Computed values

r2SCAN and HSE06 predicts that AuIrF6 [P-1, no. 2] has a strongest infrared line of 554 cm-1, a strongest infrared line's intensity of 625 km/mol, a total infrared intensity of 1637 km/mol and a highest polar longitudinal frequency of 654 cm-1.
DFT (r2SCAN) gives Lu15YO24 [C2] an electronic permittivity of 3.87, an ionic permittivity of 8.78, a refractive index of 1.97, a birefringence of 0.001, a reflectance below the gap of 0.106 and an electronic polarisability of 65.1 Å³ per formula unit.
r2SCAN and r2SCAN+rVV10 gives MoTe4Br [P-1, no. 2] a static dielectric constant of 18.7.
DFT (r2SCAN) gives Mg3WN3 [Cmcm, no. 63] a rms displacement along one axis at 298 K (Mg) of 0.071 Å, a rms displacement along one axis at 298 K (W) of 0.057 Å and a rms displacement along one axis at 298 K (N) of 0.066 Å.
DFT (r2SCAN) gives Ag2AuAlF6 [C2/m] (at 300 K) a lattice thermal conductivity (a) of 2.5 W/(m K), a lattice thermal conductivity (b) of 0.83 W/(m K) and a lattice thermal conductivity (c) of 1.3 W/(m K).
r2SCAN+rVV10 gives C12H14N4S2 [P-1, no. 2] a mean phonon frequency (C) of 826 cm-1, a mean phonon frequency (H) of 1672 cm-1, a mean phonon frequency (N) of 679 cm-1 and a mean phonon frequency (S) of 309 cm-1.
HSE06 + SOC gives Al2GeSe [I-42d, no. 122] a undoped Seebeck coefficient (900 K) of -337 μV/K.
DFT (r2SCAN) gives Cu3VTe2S2 [Cmm2, no. 35] (temperature: 600 K) a frequency below which heat is carried (50%) of 38 cm-1 and a frequency below which heat is carried (90%) of 64 cm-1.
DFT (r2SCAN) predicts that La2ScSbO7 [Imma] has a rms displacement at 298 K (Sb, a) of 0.052 Å, a rms displacement at 298 K (Sb, b) of 0.051 Å, a rms displacement at 298 K (Sb, c) of 0.052 Å, a rms displacement at 298 K (O, a) of 0.078 Å, a rms displacement at 298 K (O, b) of 0.077 Å and a rms displacement at 298 K (O, c) of 0.078 Å.
r2SCAN+rVV10 gives 1T-PtS2 [P-3m1] (at 600 K) a lattice thermal conductivity of 39 W/(m K), an isotopically pure lattice thermal conductivity of 39 W/(m K), a lattice thermal conductivity in 100 nm grains of 20 W/(m K), a lattice thermal diffusivity of 18 mm²/s, an isochoric heat capacity of 2.14 MJ/(m³ K) and a heat capacity weighted anharmonic linewidth percent of frequency of 0.69.
r2SCAN + SOC predicts that conduction electrons in InTeS [P21/c, no. 14] (remark: The undoped crystal's own electrons and holes change the coefficient by 10 μV/K or more up to 10¹⁹ per cm³ at 300 K, up to 10²⁰ at 600 K and up to 10²⁰ at 900 K, and the second set's often at heavier doping and lower temperature too. Those values, of which some even have their sign reversed, hang on the gap, and on giving electrons and holes the same relaxation time. r2SCAN usually makes a gap too narrow. HSE06 gives these bands a gap of 0.46 eV) has a highest power factor over relaxation time (300 K) of 4.6 ×10¹⁰ W/(m K² s), a highest power factor over relaxation time (600 K) of 13 ×10¹⁰ W/(m K² s) and a highest power factor over relaxation time (900 K) of 21 ×10¹⁰ W/(m K² s).
DFT (r2SCAN) predicts that Ba3Sc2O6 [I4/mmm, no. 139] (temperature: 600 K) has a frequency below which heat is carried (50%) of 64 cm-1 and a frequency below which heat is carried (90%) of 340 cm-1.
r2SCAN+rVV10 predicts that Ba3MgUS6 [R-3c] has a rms displacement along one axis at 298 K (Ba) of 0.095 Å, a rms displacement along one axis at 298 K (Mg) of 0.096 Å, a rms displacement along one axis at 298 K (U) of 0.080 Å and a rms displacement along one axis at 298 K (S) of 0.096 Å.
DFT (r2SCAN) gives CaAs2O6 [P-31m, no. 162] (temperature: 300 K) a lattice thermal conductivity of 17 W/(m K), an isotopically pure lattice thermal conductivity of 17 W/(m K), a lattice thermal conductivity in 100 nm grains of 11 W/(m K), a lattice thermal diffusivity of 6.8 mm²/s, an isochoric heat capacity of 2.49 MJ/(m³ K) and a heat capacity weighted anharmonic linewidth percent of frequency of 0.86.
DFT (r2SCAN) gives Sr3WO6 [R-3, no. 148] (temperature: 300 K) a lattice thermal conductivity (a) of 5.6 W/(m K), a lattice thermal conductivity (b) of 5.6 W/(m K) and a lattice thermal conductivity (c) of 4.8 W/(m K).
r2SCAN+U gives Mg2NiO3 [Immm, no. 71] a highest mode slope of 3.6 cm-1/GPa, a highest mode Gruneisen parameter of 1.26, a least Gruneisen parameter of modes from 50 cm-1 of 0.99 and a bulk modulus of 181 GPa.